Crystal	Space group	Method	Magnetic moment per atom [μB/atom]
orthorhombic K4AmP2S8	Ibam	r2SCAN+rVV10	0.0
monoclinic Na2EuO3 (sodium europium oxide)	C2/c	r2SCAN	0.8
hexagonal Li2TaVS4 (lithium tantalum vanadium sulfide)	P-6m2	r2SCAN	0.0
monoclinic MgV4O10 (magnesium vanadium oxide)	Pm	r2SCAN+U	0.0
Eu(SeO3)Br	Pnma	r2SCAN	0.0
monoclinic Ag2US3 (silver uranium sulfide)	C2/m	r2SCAN	0.3
tetragonal CaLa2O2 (calcium lanthanum oxide)	I4/mmm	r2SCAN+rVV10	0.2
cubic PdCr2Se4 (palladium chromium selenide)	Fd-3m	r2SCAN	0.7